Formula; Symmetry; Case; Functional; Result
SnTiCd2O6; No. 146; +2% biaxial strain in the (0001) plane; PBEsol; "lattice constant a 5.488 Å; lattice constant c 14.57 Å; density 6.387 g/cm³; mean distance to the nearest neighbour 2.041 Å; shortest distance from Ti to its first shell of neighbours 1.922 Å; longest distance from Ti to its first shell of neighbours 2.088 Å"
rutile HfO2; -; +1.6% biaxial strain in the (001) plane, other dimensions held; rSCAN; electron effective mass 0.76 m_e
ordered Si0.5Sn0.5; No. 44; -; PBE; volume 28 Å³/atom
Re; No. 194; -; PBE; volume 15 Å³/atom